Simulation summary

Q: What does DFT (PBEsol) give for IrOTe (P3m1)?
A: The volume is 16.4 Å³/atom.

Q: What does DFT-LDA give for Zr₃SiO₈ (Amm2)?
A: The volume is 10.4 Å³/atom.

Task: estimate the SevenNet-l3i5 (machine-learned potential) result for CaZn3O4 (Cm).
Answer: volume 13.7 Å³/atom

Task: estimate the SevenNet-0 (machine-learned potential) result for Nb3MoCo12 (P4/mmm).
Answer: volume 12.1 Å³/atom

Task: estimate the DFT (PBEsol) result for Heusler Co₂MnGe.
Answer: volume 11.4 Å³/atom

Q: What does DFT (PBEsol) give for Ta3Hf2C5 (I4/mmm)?
A: The volume is 11.4 Å³/atom.

Task: estimate the PBE+D3(BJ) result for Janus SnSSe.
Answer: volume 24.0 Å³/atom

Task: estimate the GFN1-xTB (tight binding) result for In₃BN₄ (P3m1).
Answer: volume 14.4 Å³/atom